First-principles data

PBEsol run on Sr2AsCl (11-20) in R-3m, No. 166, film thickness 8.9 Å finished: ionisation energy = 3.6 eV